Simulation summary

Q: What does r2SCAN give for LaPt2Cu (R-3m)?
A: The Fermi-level density of states g(EF) in the presence of SOC is 0.42 per eV per atom and the cohesive energy per atom with spin-orbit coupling (SOC) is 5.37 eV per atom.

Q: What does r2SCAN give for Ta4Ir5In (Pmmm)?
A: The Fermi-level density of states g(EF) in the presence of SOC is 0.71 per eV per atom.

Task: estimate the r2SCAN result for ErOsB2 (Pnma).
Answer: Fermi-level density of states g(EF) in the presence of SOC 0.31 per eV per atom

Q: What does r2SCAN give for Hf2TiAl (Pmma)?
A: The Fermi-level density of states g(EF) in the presence of SOC is 0.56 per eV per atom and the cohesive energy per atom with spin-orbit coupling (SOC) is 5.27 eV per atom.